| compound | system | functional | remark | ionisation energy [eV] |
|---|---|---|---|---|
| CoC2N2S2 | sheet | r²SCAN | doubtful | 5.95 |
| titanium trisulphide | two-dimensional (2D) nanosheet | LDA | - | 5.58 |